Compound & System & Method & Remark & C_Q (e²qQ/h) of ¹⁷O [MHz] & Quadrupolar asymmetry parameter η_Q \\
\hline
a-In-Ga-O (cation ratio In:Ga = 2:1) & O atom (bonded to 1 In and 3 Ga; 2.66 Å from the defect) at an O vacancy holding two H (charge +2; as one H on metal and a hydroxyl; the missing O was bonded to 1 In and 2 Ga; nearest metals Ga at 2.0 Å, Ga at 2.1 Å, In at 2.4 Å, In at 3.0 Å and Ga at 3.7 Å) & r²SCAN & such values missed their lab check; a learned potential made the glass & 2.18 & 0.57 \\
a-In-Ga-O (cation ratio In:Ga = 1:5) & O atom (bonded to 3 Ga at 1.88 to 1.96 Å), defect-free, quenched sample 8 & r²SCAN & such values missed their lab check; a learned potential made the glass & 4.82 & 0.31 \\